When the band of the Si-O stretch of O bonded to Ru and Si (the higher in wavenumber of 2 such; one mode per cell) at the reacting site after the step O-H* + O-Ru(EtCp)* → (O)2Ru* + EtCpH (earlier: Ru(EtCp)(dmpd) binds at O-H and loses dmpd as Hdmpd; dmpd = 2,4-dimethylpentadienyl) on amorphous SiO₂ surface carrying 4.1 × 10¹⁴ OH/cm² (cell area 1.5 nm²) is calculated with rev-vdW-DF2 (remark: such values missed their lab check in r2SCAN+rVV10; one small patch, and a learned potential made the glass; the product may have lower forms), the wave number (harmonic) is 976 cm⁻¹.